formula	space group	system	functional	remark	result
amorphous multicomponent oxide with In, Ga and Zn cations in a mole ratio of 2:1:3	-	metal with a share of the trapped electrons at an O vacancy (charge 0)	r2SCAN ΔSCF	not checked against measurements; a learned potential made the glass; some sites may ionize in a larger cell; some sites include a lasting rearrangement of the glass	average In 3d binding energy shift for 24 sites occupied by In, with respect to the In average in the defect-free film -0.41 eV; In 3d BE shift vs. the defect-free film's In mean (lowest of 24 In sites) -0.72 eV; In 3d core-level binding energy shift relative to the In average in the defect-free film (maximum over 24 sites where the atom is In) -0.01 eV; site-to-site variation (1σ) in the In 3d core-level shift across the 24 sites where the atom in question is In 0.22 eV; In 3d core-level shift (CLS) averaged over the 4 sites with 3 O as bonded neighbours and referenced to the mean In binding energy in the defect-free film -0.36 eV; In 3d core-level shift (CLS) averaged over the 15 sites with 4 O as bonded neighbours and referenced to the mean In binding energy in the defect-free film -0.39 eV
monoclinic ZrO2	P21/c	Nb on Zr's site, net spin 0 μB at charge +1 and 1 μB at charge 0	HISS + one-dimensional multiphonon theory with HSE06 coupling	such values missed their lab check badly, and real capture can be far faster	direct NMP electron capture cross section, 300 K, charge state +1 3.8e-15 cm²
MoO2Cl2* → MoOCl2* + O* over Si-terminated Mo3Si(110) in the presence of 7.4 CH3 per nm²	-	surface cell area 1.35 nm²	RPBE//rev-vdW-DF2	the surface itself rearranges; the layer rearranges into a higher form than its reference, and a lower one may exist; the layer has a lower arrangement that the search missed; the barrier may be far too high, as the path may not begin at the reactant's lowest pose; the barrier may be far too high, as the top wasn't joined to the reactant; no saddle, as the path falls straight to the products; the reactant is unbound in this method, so this means little	ΔE_max of the proposed path vs. adsorbed reactant 0.71 eV
initially bare TiN(100), then modified (N replaced by 3 Cl: 2.8 per nm²)	-	recoil ejection of TiCl from the surface, kick along the outward normal to the group TiCl as a whole with ligands that it shared with its neighbours, which has 1 Ti-N, 3 Ti-Cl and 1 Cl-Ti bonds to the surface and whose Ti lies 0.48 Å below the highest atom, 0.71 nm² cell at 0 K, one trajectory after a recoil of 10.74 eV	r2SCAN molecular dynamics	-	normal component of the TiCl kinetic energy after 10.28 fs 9.54 eV; normal component of the TiCl kinetic energy after 21.52 fs 8.46 eV; normal component of the TiCl kinetic energy after 32.94 fs 7.70 eV; normal component of the TiCl kinetic energy after 46.29 fs 6.63 eV; normal component of the TiCl kinetic energy after 59.53 fs 5.54 eV; normal component of the TiCl kinetic energy after 74.53 fs 4.40 eV